Simulation summary

We ran r²SCAN+SOC on Lu2CoGa8 [P4/mmm] (r2SCAN structure) and found that its specific Sharvin conductance, (001) plane is 0.337 ×10¹⁵ S/m², its specific Sharvin conductance, (100) plane is 0.592 ×10¹⁵ S/m², its specific Sharvin conductance, (110) plane is 0.622 ×10¹⁵ S/m², its specific Sharvin conductance, (101) plane is 0.573 ×10¹⁵ S/m² and its specific Sharvin conductance, (111) plane is 0.607 ×10¹⁵ S/m².
We ran LAK on Ge<sub>3</sub>Lu<sub>5</sub> [P6<sub>3</sub>/mcm] (r2SCAN-relaxed structure) and found that its specific Sharvin conductance, (0001) plane is 0.225 ×10¹⁵ S/m², its specific Sharvin conductance, (10-10) plane is 0.182 ×10¹⁵ S/m², its specific Sharvin conductance, (11-20) plane is 0.183 ×10¹⁵ S/m² and its specific Sharvin conductance, (10-11) plane is 0.214 ×10¹⁵ S/m².
We ran DFT (PBEsol) on CoPZr [Pnma] (DFT-r2SCAN optimised structure, b<sub>0</sub> < a<sub>0</sub> < c<sub>0</sub>) and found that its specific Sharvin conductance, (111) plane is 0.0716 ×10¹⁵ S/m².
We ran hybrid DFT (HSE06) on Cu<sub>2</sub>Ge<sub>2</sub>Y [I4/mmm] (r2SCAN-relaxed structure) and found that its specific Sharvin conductance, (001) plane is 0.389 ×10¹⁵ S/m², its specific Sharvin conductance, (100) plane is 0.409 ×10¹⁵ S/m², its specific Sharvin conductance, (110) plane is 0.393 ×10¹⁵ S/m², its specific Sharvin conductance, (101) plane is 0.411 ×10¹⁵ S/m² and its specific Sharvin conductance, (111) plane is 0.397 ×10¹⁵ S/m².
When C54 Si<sub>2</sub>Ti (a < b < c) is calculated with hybrid DFT (HSE06) (remark: not checked against measurements), the specific Sharvin conductance, (001) plane is 0.522 ×10¹⁵ S/m², the specific Sharvin conductance, (100) plane is 0.645 ×10¹⁵ S/m², the specific Sharvin conductance, (010) plane is 0.580 ×10¹⁵ S/m², the specific Sharvin conductance, (110) plane is 0.633 ×10¹⁵ S/m², the specific Sharvin conductance, (101) plane is 0.620 ×10¹⁵ S/m² and the specific Sharvin conductance, (011) plane is 0.599 ×10¹⁵ S/m².
We ran hybrid DFT (HSE06) on TiSi2-type Ge<sub>2</sub>Ti (r2SCAN-optimized geometry with lattice parameters a < b < c) and found that its specific Sharvin conductance, (001) plane is 0.469 ×10¹⁵ S/m², its specific Sharvin conductance, (100) plane is 0.553 ×10¹⁵ S/m², its specific Sharvin conductance, (010) plane is 0.479 ×10¹⁵ S/m², its specific Sharvin conductance, (110) plane is 0.534 ×10¹⁵ S/m², its specific Sharvin conductance, (101) plane is 0.526 ×10¹⁵ S/m² and its specific Sharvin conductance, (011) plane is 0.516 ×10¹⁵ S/m².
When MnP-type NiSi [Pnma] (r2SCAN structure, axes b < a < c) is calculated with hybrid DFT (HSE06), the specific Sharvin conductance, (111) plane is 0.616 ×10¹⁵ S/m².
When epsilon1-Cu<sub>3</sub>Ge [Pmmn] (crystal structure from r2SCAN, cell edges a, c, b in order of increasing length) is calculated with LAK, the specific Sharvin conductance, (001) plane is 0.717 ×10¹⁵ S/m², the specific Sharvin conductance, (100) plane is 0.803 ×10¹⁵ S/m², the specific Sharvin conductance, (010) plane is 0.806 ×10¹⁵ S/m², the specific Sharvin conductance, (110) plane is 0.835 ×10¹⁵ S/m², the specific Sharvin conductance, (101) plane is 0.803 ×10¹⁵ S/m² and the specific Sharvin conductance, (011) plane is 0.752 ×10¹⁵ S/m².
When CuP<sub>2</sub>Y [P4/nmm] (r2SCAN-relaxed structure) is calculated with hybrid DFT (HSE06), the specific Sharvin conductance, (001) plane is 0.0770 ×10¹⁵ S/m², the specific Sharvin conductance, (100) plane is 0.519 ×10¹⁵ S/m², the specific Sharvin conductance, (110) plane is 0.450 ×10¹⁵ S/m², the specific Sharvin conductance, (101) plane is 0.486 ×10¹⁵ S/m² and the specific Sharvin conductance, (111) plane is 0.434 ×10¹⁵ S/m².
When Ge<sub>5</sub>La<sub>2</sub>Ru<sub>3</sub> [Ibam] (relaxed using the r2SCAN functional, c the shortest axis and b the longest) is calculated with r²SCAN+SOC, the specific Sharvin conductance, (001) plane is 0.114 ×10¹⁵ S/m², the specific Sharvin conductance, (100) plane is 0.0858 ×10¹⁵ S/m², the specific Sharvin conductance, (010) plane is 0.0639 ×10¹⁵ S/m², the specific Sharvin conductance, (110) plane is 0.0811 ×10¹⁵ S/m², the specific Sharvin conductance, (101) plane is 0.112 ×10¹⁵ S/m² and the specific Sharvin conductance, (011) plane is 0.106 ×10¹⁵ S/m².
We ran DFT (r2SCAN) on SrPtSb [P-6m2] (r2SCAN structure) (remark: without dispersion, so weakly bound layers or chains may lie too far apart) and found that its specific Sharvin conductance, (0001) plane is 0.257 ×10¹⁵ S/m², its specific Sharvin conductance, (10-10) plane is 0.498 ×10¹⁵ S/m², its specific Sharvin conductance, (11-20) plane is 0.520 ×10¹⁵ S/m² and its specific Sharvin conductance, (10-11) plane is 0.448 ×10¹⁵ S/m².
When BaPPt [P2<sub>1</sub>3] (r2SCAN-relaxed structure) is calculated with DFT (r2SCAN), the specific Sharvin conductance, (001) plane is 0.136 ×10¹⁵ S/m², the specific Sharvin conductance, (110) plane is 0.138 ×10¹⁵ S/m² and the specific Sharvin conductance, (111) plane is 0.139 ×10¹⁵ S/m².
When hexagonal B<sub>2</sub>Re [P6<sub>3</sub>/mmc] (r2SCAN-relaxed structure) is calculated with LAK, the specific Sharvin conductance, (0001) plane is 0.900 ×10¹⁵ S/m², the specific Sharvin conductance, (10-10) plane is 0.460 ×10¹⁵ S/m², the specific Sharvin conductance, (11-20) plane is 0.452 ×10¹⁵ S/m² and the specific Sharvin conductance, (10-11) plane is 0.577 ×10¹⁵ S/m².
We ran r²SCAN+SOC on C<sub>2</sub>MoY [Pnma] (DFT-r2SCAN optimised structure, b<sub>0</sub> < a<sub>0</sub> < c<sub>0</sub>) and found that its specific Sharvin conductance, (001) plane is 0.350 ×10¹⁵ S/m², its specific Sharvin conductance, (100) plane is 0.287 ×10¹⁵ S/m², its specific Sharvin conductance, (010) plane is 0.414 ×10¹⁵ S/m², its specific Sharvin conductance, (110) plane is 0.392 ×10¹⁵ S/m², its specific Sharvin conductance, (101) plane is 0.316 ×10¹⁵ S/m² and its specific Sharvin conductance, (011) plane is 0.405 ×10¹⁵ S/m².
We ran RPBE on AlLuPd [P-62m] (remark: not checked against measurements; the lattice has imaginary phonons at 295 K in one or more functionals) and found that its specific Sharvin conductance, (0001) plane is 0.724 ×10¹⁵ S/m², its specific Sharvin conductance, (10-10) plane is 0.409 ×10¹⁵ S/m², its specific Sharvin conductance, (11-20) plane is 0.414 ×10¹⁵ S/m², its specific Sharvin conductance, (10-11) plane is 0.708 ×10¹⁵ S/m² and its ⟨G/A⟩ in the ballistic limit, averaged over all plane normals is 0.576 ×10¹⁵ S/m².
We ran LAK on dhcp La [P63/mmc] (r2SCAN structure) (remark: the structure isn't fully relaxed; the lattice has imaginary phonons at 295 K in one or more functionals) and found that its specific Sharvin conductance, (0001) plane is 0.622 ×10¹⁵ S/m², its specific Sharvin conductance, (10-10) plane is 0.543 ×10¹⁵ S/m², its specific Sharvin conductance, (11-20) plane is 0.546 ×10¹⁵ S/m² and its specific Sharvin conductance, (10-11) plane is 0.558 ×10¹⁵ S/m².
When CRh<sub>3</sub>Sc [Pm-3m] (r2SCAN-relaxed structure) is calculated with LAK (remark: its Fermi surface is small, so slight doping could change this greatly), the specific Sharvin conductance, (001) plane is 0.0464 ×10¹⁵ S/m², the specific Sharvin conductance, (110) plane is 0.0420 ×10¹⁵ S/m² and the specific Sharvin conductance, (111) plane is 0.0421 ×10¹⁵ S/m².
When Au<sub>3</sub>Rb<sub>2</sub> [Immm] (r2SCAN-optimized geometry with lattice parameters a < b < c) is calculated with DFT (r2SCAN), the specific Sharvin conductance, (111) plane is 0.294 ×10¹⁵ S/m².
We ran r²SCAN+SOC on B2 RuAl [Pm-3m] (r2SCAN structure) and found that its specific Sharvin conductance, (001) plane is 1.25 ×10¹⁵ S/m², its specific Sharvin conductance, (110) plane is 1.33 ×10¹⁵ S/m² and its specific Sharvin conductance, (111) plane is 1.35 ×10¹⁵ S/m².
When Al<sub>6</sub>Re [Cmcm] (DFT-r2SCAN optimised structure, b<sub>0</sub> < a<sub>0</sub> < c<sub>0</sub>) is calculated with DFT (r2SCAN), the specific Sharvin conductance, (111) plane is 0.258 ×10¹⁵ S/m².
We ran DFT (PBEsol) on RuSn<sub>2</sub> [I4/mcm] (r2SCAN-relaxed structure) and found that its specific Sharvin conductance, (001) plane is 0.612 ×10¹⁵ S/m², its specific Sharvin conductance, (100) plane is 0.761 ×10¹⁵ S/m², its specific Sharvin conductance, (110) plane is 0.714 ×10¹⁵ S/m², its specific Sharvin conductance, (101) plane is 0.683 ×10¹⁵ S/m² and its specific Sharvin conductance, (111) plane is 0.684 ×10¹⁵ S/m².
We ran LAK on orthorhombic Pt<sub>3</sub>Si (relaxed using the r2SCAN functional, c the shortest axis and b the longest) and found that its specific Sharvin conductance, (001) plane is 0.257 ×10¹⁵ S/m², its specific Sharvin conductance, (100) plane is 0.235 ×10¹⁵ S/m², its specific Sharvin conductance, (010) plane is 0.297 ×10¹⁵ S/m², its specific Sharvin conductance, (110) plane is 0.261 ×10¹⁵ S/m², its specific Sharvin conductance, (101) plane is 0.247 ×10¹⁵ S/m² and its specific Sharvin conductance, (011) plane is 0.272 ×10¹⁵ S/m².
When Cu<sub>3</sub>Sn [P6<sub>3</sub>/mmc] (r2SCAN-relaxed structure) is calculated with LAK, the specific Sharvin conductance, (0001) plane is 0.712 ×10¹⁵ S/m², the specific Sharvin conductance, (10-10) plane is 0.745 ×10¹⁵ S/m², the specific Sharvin conductance, (11-20) plane is 0.765 ×10¹⁵ S/m² and the specific Sharvin conductance, (10-11) plane is 0.773 ×10¹⁵ S/m².
We ran r²SCAN+SOC on CuTe<sub>2</sub> [Pa-3] (r2SCAN-relaxed structure) and found that its specific Sharvin conductance, (001) plane is 0.329 ×10¹⁵ S/m², its specific Sharvin conductance, (110) plane is 0.337 ×10¹⁵ S/m² and its specific Sharvin conductance, (111) plane is 0.346 ×10¹⁵ S/m².
We ran DFT (PBEsol) on Rh3P2 [P-4m2] (r2SCAN structure) (remark: the lattice has imaginary phonons at 295 K in one or more functionals) and found that its specific Sharvin conductance, (001) plane is 0.552 ×10¹⁵ S/m², its specific Sharvin conductance, (100) plane is 0.492 ×10¹⁵ S/m², its specific Sharvin conductance, (110) plane is 0.470 ×10¹⁵ S/m², its specific Sharvin conductance, (101) plane is 0.483 ×10¹⁵ S/m² and its specific Sharvin conductance, (111) plane is 0.474 ×10¹⁵ S/m².
We ran r²SCAN+SOC on Na2In [C2221] (r2SCAN structure, axes a < c < b) (remark: its Fermi surface is small, so slight doping could change this greatly) and found that its specific Sharvin conductance, (111) plane is 0.0250 ×10¹⁵ S/m².
When AlB2-type B<sub>2</sub>Y (r2SCAN-relaxed structure) is calculated with r²SCAN+SOC, the specific Sharvin conductance, (0001) plane is 0.532 ×10¹⁵ S/m², the specific Sharvin conductance, (10-10) plane is 0.648 ×10¹⁵ S/m², the specific Sharvin conductance, (11-20) plane is 0.645 ×10¹⁵ S/m² and the specific Sharvin conductance, (10-11) plane is 0.616 ×10¹⁵ S/m².
When ZrNiGa [P-62m] (r2SCAN structure) is calculated with hybrid DFT (HSE06), the specific Sharvin conductance, (0001) plane is 0.573 ×10¹⁵ S/m², the specific Sharvin conductance, (10-10) plane is 0.0787 ×10¹⁵ S/m², the specific Sharvin conductance, (11-20) plane is 0.0789 ×10¹⁵ S/m² and the specific Sharvin conductance, (10-11) plane is 0.495 ×10¹⁵ S/m².
We ran r²SCAN+SOC on Ga<sub>3</sub>Rh [P4<sub>2</sub>/mnm] (r2SCAN-relaxed structure) and found that its specific Sharvin conductance, (001) plane is 0.159 ×10¹⁵ S/m², its specific Sharvin conductance, (100) plane is 0.102 ×10¹⁵ S/m², its specific Sharvin conductance, (110) plane is 0.103 ×10¹⁵ S/m², its specific Sharvin conductance, (101) plane is 0.133 ×10¹⁵ S/m² and its specific Sharvin conductance, (111) plane is 0.126 ×10¹⁵ S/m².
We ran DFT (PBEsol) on HfRhSi [Pnma] (r2SCAN structure, axes b < a < c) and found that its specific Sharvin conductance, (001) plane is 0.487 ×10¹⁵ S/m², its specific Sharvin conductance, (100) plane is 0.388 ×10¹⁵ S/m², its specific Sharvin conductance, (010) plane is 0.470 ×10¹⁵ S/m², its specific Sharvin conductance, (110) plane is 0.445 ×10¹⁵ S/m², its specific Sharvin conductance, (101) plane is 0.453 ×10¹⁵ S/m² and its specific Sharvin conductance, (011) plane is 0.491 ×10¹⁵ S/m².
When Al<sub>2</sub>B<sub>2</sub>Ru<sub>3</sub> [Cmmm] (relaxed using the r2SCAN functional, c the shortest axis and b the longest) is calculated with r²SCAN+SOC, the specific Sharvin conductance, (111) plane is 0.548 ×10¹⁵ S/m².
When Hf2Ni3Si4 [Cmce] (r2SCAN structure, axes a < c < b) is calculated with LAK, the specific Sharvin conductance, (001) plane is 0.379 ×10¹⁵ S/m², the specific Sharvin conductance, (100) plane is 0.449 ×10¹⁵ S/m², the specific Sharvin conductance, (010) plane is 0.232 ×10¹⁵ S/m², the specific Sharvin conductance, (110) plane is 0.436 ×10¹⁵ S/m², the specific Sharvin conductance, (101) plane is 0.424 ×10¹⁵ S/m² and the specific Sharvin conductance, (011) plane is 0.359 ×10¹⁵ S/m².